crystal & symmetry & system & theory & remark & ΔE$_{sub}$ [eV] \\
\hline
Co3GaC & Pm-3m & Ge substituting for Ga, 1 in 7 & TM & doubtful: it includes the strain energy of another functional's geometry & 0.61 \\